With r²SCAN, we obtain for a near-interface Si dangling bond with three O back-bonds at SiO$_2$/Si(001) (3.1 Å into the amorphous SiO2 from interface 1, total charge 0, reaction: Si• + H2O → Si-OH + H) (remark: one path at one site in one model; the bonds that change differ from those named; the released atom ends up bonded, not free; not checked against measurements) an apparent reaction barrier measured from the isolated neutral dangling bond and gaseous H$_2$O of -0.19 eV and a final-state energy relative to the isolated neutral dangling bond and gas-phase H$_2$O of -1.76 eV.